DFT results

compound; symmetry; functional; result
LiNi2O4; P2/m, #10; r2SCAN+U; mean atomic volume 9.4 A^3/atom
YbLu2F8; Cm; DFT-HSE06; magnetic moment per atom 0.00 μB/atom